Simulation summary

| crystal | space group | system | theory | remark | result |
|---|---|---|---|---|---|
| orthorhombic Co7 Ni5 | Pmm2 | V_{Ni}[0] (next to 5 Co and 7 Ni), 36 atoms per supercell | r²SCAN | - | mean density of states in a window of roughly ±0.4 eV centred on EF 0.965 states/eV per atom; spin polarization near the Fermi level -73.83 %; net spin magnetisation per cell 47.95 μB; largest on-site spin moment 1.952 μB |
| PtAg | P-3m1 | (10-11) surface, 9.3 Å film | LDA | - | work function Φ 4.95 eV |
| T′-lanthanum cuprate | - | - | r2SCAN+D3(BJ)-ATM+SOC | - | mean density of states in a window of roughly ±0.4 eV centred on EF 0.145 states/eV per atom |
| A15 V3Si | Pm-3n | As substituting for Si, 1 in 8 | HSE | - | mean density of states in a window of roughly ±0.4 eV centred on EF 0.899 states/eV per atom |
| InGaF6 | R-3 | - | r²SCAN | - | theoretical VBM–CBM gap 5.53 eV |
| CaV2O4 | Cmcm | Ti substituting for V, 1 in 12 | GGA-PBEsol | doubtful: the cells may be in different spin or electronic states, so their differences needn't come from the stated change | spin polarization near the Fermi level 15.61 %; net spin magnetisation per cell 6.607 μB; largest on-site spin moment 1.339 μB |
| LaIr2Ge2 | P4/nmm | (100) surface, 4.3 Å film | r²SCAN | - | work function Φ 4.03 eV |
| Sr3Pd2Ge4 | - | (110) film, about 8 Å thick (on the ordered crystal's own axes), with Cu for the outermost Pd | GGA-PBEsol | - | work function Φ 3.42 eV |
| cubic H1 Ho1 O1 | F-43m | - | HSE | - | theoretical VBM–CBM gap 4.05 eV |
| Cu1 Mg4 Zn1 | - | (100)-oriented film, ca. 13 Å thick | GGA-PBEsol | - | mean density of states in a window of roughly ±0.2 eV centred on EF 0.428 states/eV per atom |
| Nb6Mo5Al | Immm | (001) surface, 20.3 Å film | r2SCAN+SOC | doubtful: it includes the strain energy of another functional's geometry | specific surface energy 2.82 J/m2 |
| Ba2As | Pnma | Sn substituting for As, 1 in 8 | r2SCAN+SOC | - | mean density of states in a window of roughly ±0.4 eV centred on EF 0.700 states/eV per atom |
| tetragonal Ca4 Mg1 | P-421c | - | MEAM (force field) | - | mean atomic volume 39.9 Å³ per atom |
| YbCuAs2 | P4/nmm | Sn substituting for As (8-fold site), 1 in 16 | r²SCAN | - | lattice parameter c 9.751 Å; relative variation of the volume per atom 1.413 % |
| orthorhombic CaVO3 | Pnma | Na_{V}, sublattice concentration 1/8 | HSE | doubtful: the cell isn't fully relaxed | substitutional energy 1.49 eV |
| K2NiF4-type Ca2SiO4 | I4/mmm | H substituting for O (next to 2 Si), 1 in 20 | GGA-PBEsol | - | net spin magnetisation per cell 0.973 μB; largest on-site spin moment 0.095 μB |